First-principles data

hybrid DFT (HSE06) gives a S–S defect pair (S$_{C}$–S$_{C}$) in C in Fd-3m, cubic (charge -1, spin 1/2, about Cs symmetry, nucleus: C with 4 C at 1.43 to 1.60 Å and 1 S at 2.08 Å, 2.08 Å from the atom with the most spin) a ¹³C hyperfine tensor eigenvalue with the smallest absolute value of 43.4 MHz, an intermediate-magnitude principal value of the ¹³C hyperfine tensor of 43.4 MHz, a largest-magnitude principal component of the carbon-13 HFC tensor of 46.5 MHz and a core contribution to A$_{iso}$(¹³C) of 1.12 MHz.